1. aqueous reaction of the HF2⁻ ion with Sn(OH)3-NHSn(OH)3 (a model cluster for the oxidised surface of tin nitride) that breaks the Sn–N bond, 3 further explicit waters, etchant at 1 mol/L, a path on which the metal first binds the new group: ωB97M-V/SMD//B3LYP-D4 (remark: this method missed its lab check; the metal has fewer neighbors than in many solids, so may react far more easily than its film; the metal may hold too few waters; ωB97M-V's barriers on metals are below measured ones; forms with a further bridge, which can be much lower, were left out) gas-phase electronic term ΔE‡_gas of the Gibbs energy of activation at 25 °C 64.4 kJ/mol, continuum solvation contribution to the Gibbs energy of activation at 25 °C 13.3 kJ/mol, ΔZPVE term in ΔG‡ (25 °C) -4.6 kJ/mol, thermal enthalpy term ΔH‡_therm of the Gibbs energy of activation at 25 °C 1.2 kJ/mol, -TΔS term in the Gibbs free energy barrier at 25 °C -3.1 kJ/mol
2. wet-chemical oxidation by aqueous H2SO5 of the Si-Si bond of Si(OH)2-Si on a Si(100)-like edge of a 10-atom Si cage cluster passivated with H, 3 further explicit waters, etchant at 1 mol/L, its parts already together, multistep oxidation: ωB97M-V/SMD//B3LYP-D4 (remark: this method missed its lab check) gas-phase electronic term ΔE‡_gas of the Gibbs energy of activation at 25 °C -13.4 kJ/mol, continuum solvation contribution to the Gibbs energy of activation at 25 °C 23.6 kJ/mol, ΔZPVE term in ΔG‡ (25 °C) 7.3 kJ/mol, thermal enthalpy term ΔH‡_therm of the Gibbs energy of activation at 25 °C -2.8 kJ/mol, -TΔS term in the Gibbs free energy barrier at 25 °C 65.4 kJ/mol
3. the aqueous oxidation of the Si-Si bond of SiH2-SiH2 in the ring SiH2(SiH2)4 (a cluster model of amorphous silicon) by peracetic acid, 3 further explicit waters, etchant at 1 mol/L, multistep oxidation: ωB97M-V/SMD//B3LYP-D4 (remark: this method missed its lab check) gas-phase electronic term ΔE‡_gas of the Gibbs energy of activation at 25 °C 109.7 kJ/mol, continuum solvation contribution to the Gibbs energy of activation at 25 °C -56.4 kJ/mol, ΔZPVE term in ΔG‡ (25 °C) -0.7 kJ/mol, thermal enthalpy term ΔH‡_therm of the Gibbs energy of activation at 25 °C 1.9 kJ/mol, -TΔS term in the Gibbs free energy barrier at 25 °C 50.7 kJ/mol
4. aqueous H2O2/HCl oxidation of the Si-H bond, with Si(OSiH3)(SiH3)2-H as a cluster model of the native oxide of silicon, 3 further explicit waters, etchant at 1 mol/L, its parts already together, multistep oxidation: ωB97M-V/SMD//B3LYP-D4 (remark: this method missed its lab check) gas-phase electronic term ΔE‡_gas of the Gibbs energy of activation at 25 °C 81.9 kJ/mol, continuum solvation contribution to the Gibbs energy of activation at 25 °C -10.6 kJ/mol, ΔZPVE term in ΔG‡ (25 °C) -6.9 kJ/mol, thermal enthalpy term ΔH‡_therm of the Gibbs energy of activation at 25 °C 0.1 kJ/mol, -TΔS term in the Gibbs free energy barrier at 25 °C 53.9 kJ/mol
5. the aqueous cleavage of the Si-O bond of Si(GeH3)3-OH (a cluster model of SiGe) by water (helped by H3PO4), 3 further explicit waters, etchant at 1 mol/L, associative path: ωB97M-V/SMD//B3LYP-D4 (remark: this method missed its lab check) gas-phase electronic term ΔE‡_gas of the Gibbs energy of activation at 25 °C 28.7 kJ/mol, continuum solvation contribution to the Gibbs energy of activation at 25 °C -12.3 kJ/mol, ΔZPVE term in ΔG‡ (25 °C) 1.3 kJ/mol, thermal enthalpy term ΔH‡_therm of the Gibbs energy of activation at 25 °C -0.3 kJ/mol, -TΔS term in the Gibbs free energy barrier at 25 °C 59.3 kJ/mol
6. wet-etch step in which HF in water breaks the Si-C bond of the SiC or SiCO model cluster Si(OH)3-CH2SiH3, 6 further explicit waters, etchant at 1 mol/L, dissociative path: ωB97M-V/SMD//B3LYP-D4 (remark: this method missed its lab check) gas-phase electronic term ΔE‡_gas of the Gibbs energy of activation at 25 °C 91.9 kJ/mol, continuum solvation contribution to the Gibbs energy of activation at 25 °C 3.6 kJ/mol, ΔZPVE term in ΔG‡ (25 °C) 6.5 kJ/mol, thermal enthalpy term ΔH‡_therm of the Gibbs energy of activation at 25 °C -2.8 kJ/mol, -TΔS term in the Gibbs free energy barrier at 25 °C 60.3 kJ/mol
7. oxidation of the Ge–Si bond in SiGe (modeled by the cluster GeH3-SiH3) by H2O2 combined with HF in aqueous solution, 3 further explicit waters, etchant at 1 mol/L, its parts already together, multistep oxidation: ωB97M-V/SMD//B3LYP-D4 (remark: this method missed its lab check; ωB97M-V's barriers for Ge and SiGe are far above those from measured etch rates) gas-phase electronic term ΔE‡_gas of the Gibbs energy of activation at 25 °C 111.5 kJ/mol, continuum solvation contribution to the Gibbs energy of activation at 25 °C -25.2 kJ/mol, ΔZPVE term in ΔG‡ (25 °C) -4.8 kJ/mol, thermal enthalpy term ΔH‡_therm of the Gibbs energy of activation at 25 °C 0.6 kJ/mol, -TΔS term in the Gibbs free energy barrier at 25 °C 46.3 kJ/mol
8. aqueous Cd-Se scission with HF as the etching species (Cd(OH)(H2O)2-SeH cluster for CdSe), 3 further explicit waters, etchant at 1 mol/L, a path on which the metal first binds the new group: ωB97M-V/SMD//B3LYP-D4 (remark: this method missed its lab check; the metal has fewer neighbors than in many solids, so may react far more easily than its film; the metal may hold too few waters; ωB97M-V's barriers on metals are below measured ones) gas-phase electronic term ΔE‡_gas of the Gibbs energy of activation at 25 °C 81.0 kJ/mol, continuum solvation contribution to the Gibbs energy of activation at 25 °C -22.4 kJ/mol, ΔZPVE term in ΔG‡ (25 °C) -1.1 kJ/mol, thermal enthalpy term ΔH‡_therm of the Gibbs energy of activation at 25 °C -2.0 kJ/mol, -TΔS term in the Gibbs free energy barrier at 25 °C 4.9 kJ/mol